Simulation summary

At the ωB97X-D3(BJ) level, the gas-phase ligand exchange Pt(CH3)2(cod) + AlH3 → PtH(CH3)(cod) + AlH2(CH3) (cod: 1,5-cyclooctadiene) shows a Pt-C distance (reacting bond in the first reactant) of 2.06 Å, a Pt-C Mayer bond order (reacting bond in the first reactant) of 0.93, a Hirshfeld charge on the Pt in the first reactant of 0.36 e, a Al-H distance (reacting bond in the second reactant) of 1.59 Å, a Al-H Mayer bond order (reacting bond in the second reactant) of 0.95 and a Hirshfeld charge on the Al in the second reactant of 0.49 e.

At the r²SCAN level, tetragonal Os2Al3 (I4/mmm) (remark: not checked against measurements) shows an electron-phonon coupling constant λ of 0.229, a transport electron-phonon coupling constant λ_tr (along a) of 0.229, a transport electron-phonon coupling constant λ_tr (along c) of 0.243 and a logarithmic average phonon energy ω_log of 19.6 meV.

At the LAK on r2SCAN geometries level, an In atom (bonded to 5 O at 2.02 to 2.29 Å) in amorphous oxide with a metal composition of In:Ga:Zn = 2:2:1 (quenched structure 1, no defects) (remark: such values missed their lab check, which had only other elements; a learned potential made the glass) shows a quadrupole coupling C_Q of ¹¹⁵In of -189 MHz.

At the HSE06 on r2SCAN geometries level, amorphous SiO2 with one added Tl atom (charge state 0, averaged over the lowest-energy site in each cell) (remark: not checked against measurements; a learned potential made the glass) shows a solution energy (against a free Tl atom) of 0.01 eV.

According to harmonic transition-state theory on rev-vdW-DF2, Cl–Si bond cleavage in adsorbed SiCl on Mo(110), leaving Cl* and Si* (remark: this method missed its lab check on barriers; the saddle is mainly another motion than the bond's breaking) has a log10 of the forward rate constant in s⁻¹ (200 °C) of 8.4, a log10 of the forward rate constant in s⁻¹ (300 °C) of 9.0, a log10 of the forward rate constant in s⁻¹ (400 °C) of 9.5 and a log10 of the backward rate constant in s⁻¹ (300 °C, per site at unit coverages) of 2.1.

At the ωB97M-V//r2SCAN+rVV10 level, the reaction SiH2CH3* → SiH* + CH4(g) (elimination from an adsorbed fragment; the group's CH3 leaves with one of its own H atoms) at the two atoms of one dimer (Ge-SiH2CH3 and Ge-H) on otherwise H-terminated Ge(001)-(2×1) (2.56 nm² supercell) (remark: not checked against measurements) shows a reaction energy (to the separated products) of 1.84 eV, a reaction energy (to the adsorbed products, before desorption) of 1.64 eV and a desorption energy of the gaseous product of 0.20 eV.

According to r²SCAN, an In atom (bonded to 5 O; 3.76 Å from the defect) at an O vacancy holding two H (charge 0; as two H on metals; the missing O was bonded to 3 In; nearest metals In at 2.0 Å, In at 2.2 Å, In at 2.5 Å, Zn at 2.6 Å and In at 3.6 Å) in amorphous In-Ga-Zn oxide (In:Ga:Zn = 3:1:1) (remark: such values missed their lab check, which had only other elements; a learned potential made the glass) has a quadrupole coupling C_Q of ¹¹⁵In of 100 MHz and a field-gradient asymmetry η of 0.86.

According to PBE0-D3(BJ)//ωB97X-D3(BJ), the unimolecular decomposition of ICN(g) to CN(g) and I(g) (parent molecule: cyanogen iodide) (remark: not checked against measurements) has a bond dissociation energy at 0 K of 3.49 eV.

At the transition-state theory on CCSD(T)//PBE0-D3(BJ) level, the gas-phase reaction La(OEt)3 + H2O → La(OH)(OEt)2 + EtOH (remark: not checked against measurements; the saddle lies below the separated products; the reactants first form a complex; the barrier from the reactants' complex may be much higher) shows a log10 of the rate per molecule in s⁻¹ under 100 Pa of the co-reactant (400 °C) of 6.9.

According to B3LYP-D4/C-PCM with 12 explicit outer waters, [Ti(C3H6NO3)(OH)3(H2O)] in aqueous solution (octahedral, singlet, ligand bound by 1 amine N and 1 carboxyl O, protonated at alcohol O; ligand, in any protonation state: L-serinate) has a mean bond length from Ti to the ligand's carboxyl O of 2.048 Å, a mean bond length from Ti to the ligand's amine N of 2.226 Å, a mean bond length from Ti to hydroxide of 1.848 Å, a mean bond length from Ti to water of 2.264 Å, a number of hydrogen bonds donated to the outer waters of 6 and a number of hydrogen bonds accepted from the outer waters of 7.

At the rev-vdW-DF2 level, the Langmuir–Hinshelwood step cyclo[C(CHCH)CCCHCH](a) + O(a) → cyclo[C(CHC)CCCHCH](a) + OH(a) over Ru(10-15) (remark: this method missed its lab check) shows an activation barrier from the separately adsorbed reactants of 1.41 eV.

According to r²SCAN, the (O_i–Zn_Si) defect complex in Si (charge 0, C2v symmetry, local vibrational mode: the only one) has a share of the mode's kinetic energy (on the defect's O) of 0.78, a share of the mode's kinetic energy (on a Si 1.73 Å from the defect's O, the higher in share of 2 such) of 0.10, a share of the mode's kinetic energy (on a Si 1.73 Å from the defect's O, the lower in share of 2 such) of 0.10 and an angle of the motion from a ⟨110⟩ direction (for the defect's O) of 0 degrees.